Calculated properties

According to transition-state theory on optB88-vdW//r2SCAN+rVV10, the reaction O-[C3H9Si]* + Hf(NMe2)4 → O-Hf(NMe2)3* + [C3H9Si]NMe2 (Hf(NMe2)4 = tetrakis(dimethylamido)hafnium) at a full inhibitor layer of (dimethylamino)trimethylsilane (bound by SiMe3(NMe2) + H* → SiC3H9* + C2H7N; 2.5 per nm²), less one molecule per cell, on OH-terminated disordered RuO2 layer on Ru(0001) at 3.8 OH/nm², modelling native ruthenium oxide (1.57 nm² supercell, gas pressure 10 Pa) (remark: not checked against measurements; from a constrained structure, not a true saddle; its electronic state is in doubt; one patch of a glass that a learned potential made; other bonds change too; the top may be a constrained point on the way into the layer; with estimated vibrations) has a log10 of the rate constant of the reaction from the adsorbed state in s⁻¹ (250 °C) of -15.2.
According to optB88-vdW//rev-vdW-DF2, Ru(cymene) adsorbed on Ru(10-11) (cymene: p-cymene) (remark: the same calculation in rev-vdW-DF2 missed its lab check) has a formation energy (against Ru(s), CH4(g) and H2(g)) of 6.64 eV.
At the rev-vdW-DF2 level, substitutional Ta at a site 1.4 Å below the Mo(100) surface shows a height of Ta above the clean surface's top atoms of -1.41 Å, a displacement of Ta from the lattice site of 0.02 Å, a distance from Ta to the nearest Mo of 2.57 Å, a Bader charge of Ta of 0.54 e and a largest displacement of a host atom of 0.10 Å.
At the r²SCAN level, Si-site-doped SiGe (F-43m) with 8.7×10²⁰ B atoms per cm³ (3.7% of that sublattice) (atomically ordered alloy, neutral dopants on a regular lattice, r2SCAN cell of the dopant-free crystal) (remark: not checked against measurements) shows a change from spin-orbit coupling in the Fermi level's depth in the band (undoped host with as many holes in rigid bands) of 0.055 eV.
According to r2SCAN-D4//ωB97X-D3(BJ), the gas-phase dissociative ionization e⁻ + VCl3I → VCl3 + I⁺ + 2 e⁻ (remark: not checked against measurements; includes a large, rough spin-orbit shift) has a thermochemical threshold energy at 0 K of 12.50 eV.
According to r2SCAN + T-matrix and Boltzmann transport, Bi replacing Al in α-aluminum oxide (defect charge q = 0, orientation-averaged) (remark: this method missed its lab check; may not be converged in the phonon mesh) has a lattice thermal conductivity at 300 K (1e17 defects/cm³) of 39.5 W/(m K), a lattice thermal conductivity at 300 K (1e18 defects/cm³) of 39.0 W/(m K), a lattice thermal conductivity at 300 K (1e19 defects/cm³) of 35.9 W/(m K), a lattice thermal conductivity at 300 K (1e20 defects/cm³) of 24.4 W/(m K) and a lattice thermal conductivity at 300 K (1e21 defects/cm³) of 9.15 W/(m K).
According to r2SCAN+SOC + Boltzmann transport with a constant mean free path, HfBe2 in P6/mmm, hexagonal (geometry optimized at the r²SCAN level) (remark: the same calculation in r2SCAN missed its lab check; the lattice has imaginary phonons at 295 K in one or more functionals) has an ordinary weak-field Hall coefficient at 295 K (negative if electron-like) (field along a) of 0.638 ×10⁻¹⁰ m³/C, an ordinary weak-field Hall coefficient at 295 K (negative if electron-like) (field along c) of 3.14 ×10⁻¹⁰ m³/C and an ordinary weak-field Hall coefficient at 295 K (negative if electron-like) (averaged over directions) of 1.47 ×10⁻¹⁰ m³/C.
According to HSE06 ΔSCF, a Si atom (bonded to 1 H at 1.52 Å and 4 N at 1.80 to 1.92 Å; bonded to the added H; 1.5 Å into the amorphous Si3N4 from the interface) at interstitial H (charge -1; 1.1 Å into the amorphous Si3N4 from the interface) in a stack of Si(001)–Si3N4 interface (remark: atoms' shifts narrowly missed their lab check; one small model of the interface; the frozen core made Si's shifts 12% too large in test molecules; includes this model's interface dipole) has a core-level Si 2p binding-energy shift (relative to the mean line inside the Si without the defect) of 1.25 eV.
At the ωB97X-D3(BJ) level, gaseous ScH2⁺ (singlet, cation of: scandium dihydride) (remark: a ground state's spin is unsure) shows a Sc-H distance (center to ligand) of 1.722 Å and a H-Sc-H angle of 110 degrees.
At the r2SCAN + defect scattering theory level, Cu replacing Si in tantalum disilicide (TaSi2) in P6222, hexagonal (remark: not checked against measurements) shows a residual resistivity in the dilute limit (averaged over directions) of 29.9 μΩ cm per at.%, a residual resistivity in the dilute limit (along a) of 35.1 μΩ cm per at.% and a residual resistivity in the dilute limit (along c) of 19.4 μΩ cm per at.%.
At the HSE06 level, interstitial N in 4H-silicon carbide (4H polytype, charge 0, spin 1/2, about Cs symmetry, nucleus: Si with 1 N at 1.71 Å and 3 C at 1.84 to 1.91 Å, 2.52 Å from the atom with the most spin, mean of 2 alike) (remark: the isotropic part lacks core polarization) shows an isotropic ²⁹Si hyperfine coupling a of -75.3 MHz and an axial ²⁹Si hyperfine coupling b (A∥ = a + 2b) of -4.43 MHz.
According to HISS, a C DB with three Si nearest neighbours near the interface of SiO2/4H-SiC, polar faces (0.8 Å into the 4H-SiC from interface 2, the C face, (000-1), of 4H-SiC against SiO2, total charge -1, reaction: C-H + H in a bond of the channel → bare C + H2) (remark: one path at one site in one model; the bonds that change differ from those named; an end point may not be fully relaxed; more than one step, with one saddle converged; the reactants have a lower arrangement; the same calculation in HSE06 missed its lab check) has a forward barrier of 0.71 eV.